Computed values

Q: What does r²SCAN give for Au3Cs5H in I4/mcm?
A: The states at Fermi level with spin-orbit coupling is 0.45 per eV per atom.

Q: What does r2SCAN+rVV10 give for ordered CdSnSb0.5As1.5 in C2?
A: The states at Fermi level with spin-orbit coupling is 0.002 per eV per atom.